Simulation summary

Task: estimate the r2SCAN result for Ti5Se4 (I4/m).
Answer: Ti 3d PDOS per atom integrated over occupied states 3.0, occupied Ti 3d band centre relative to E_F -1.81 eV, Se 4p PDOS per atom integrated over occupied states 4.6 and occupied Se 4p band centre relative to E_F -4.69 eV

Q: What does r2SCAN give for Ti2MnAg (P4/mmm)?
A: The Ti 3d PDOS per atom integrated over occupied states is 2.9, the occupied Ti 3d band centre relative to E_F is -1.92 eV, the Mn 3d PDOS per atom integrated over occupied states is 6.0, the occupied Mn 3d band centre relative to E_F is -1.84 eV, the Ag 4d PDOS per atom integrated over occupied states is 9.8 and the occupied Ag 4d band centre relative to E_F is -5.42 eV.

Task: estimate the r2SCAN result for Ca4Ga2Al (R-3m).
Answer: Ga 4s PDOS per atom integrated over occupied states 1.6, occupied Ga 4s band centre relative to E_F -5.82 eV, Ga 4p PDOS per atom integrated over occupied states 3.3, occupied Ga 4p band centre relative to E_F -1.17 eV, Al 3p PDOS per atom integrated over occupied states 2.5 and occupied Al 3p band centre relative to E_F -1.73 eV

Task: estimate the r2SCAN result for SrPbGeO5 (C2/c).
Answer: Ge 4p PDOS per atom integrated over occupied states 1.0, centre of gravity of the occupied Ge 4p states with respect to the top of the valence band -3.28 eV, O 2p PDOS per atom integrated over occupied states 5.0 and centre of gravity of the occupied O 2p states with respect to the top of the valence band -1.70 eV

Q: What does r2SCAN+rVV10 give for ZrF4·3H2O (P-1)?
A: The Zr 4d PDOS per atom integrated over occupied states is 1.5, the centre of gravity of the occupied Zr 4d states with respect to the top of the valence band is -3.31 eV, the O 2p PDOS per atom integrated over occupied states is 5.0, the centre of gravity of the occupied O 2p states with respect to the top of the valence band is -3.01 eV, the H 1s PDOS per atom integrated over occupied states is 0.3 and the centre of gravity of the occupied H 1s states with respect to the top of the valence band is -6.08 eV.

Q: What does r2SCAN+U give for inverse spinel CuFe2O4 (Imma)?
A: The Cu 3d PDOS per atom integrated over occupied states is 9.2, the centre of gravity of the occupied Cu 3d states with respect to the top of the valence band is -3.57 eV, the Fe 3d PDOS per atom integrated over occupied states is 5.7, the centre of gravity of the occupied Fe 3d states with respect to the top of the valence band is -5.89 eV, the O 2p PDOS per atom integrated over occupied states is 5.2 and the centre of gravity of the occupied O 2p states with respect to the top of the valence band is -3.36 eV.

Task: estimate the r2SCAN+U result for FeInNpO6 (P42nm).
Answer: Fe 3d PDOS per atom integrated over occupied states 5.6, centre of gravity of the occupied Fe 3d states with respect to the top of the valence band -5.93 eV, In 5s PDOS per atom integrated over occupied states 0.5, centre of gravity of the occupied In 5s states with respect to the top of the valence band -5.56 eV, In 5p PDOS per atom integrated over occupied states 0.7 and centre of gravity of the occupied In 5p states with respect to the top of the valence band -3.66 eV

Task: estimate the r2SCAN result for Ba2AuGa5 (Cmcm).
Answer: Ba 5p PDOS per atom integrated over occupied states 5.9, occupied Ba 5p band centre relative to E_F -13.58 eV, Au 5d PDOS per atom integrated over occupied states 9.7, occupied Au 5d band centre relative to E_F -4.49 eV, Ga 4s PDOS per atom integrated over occupied states 1.2 and occupied Ga 4s band centre relative to E_F -6.02 eV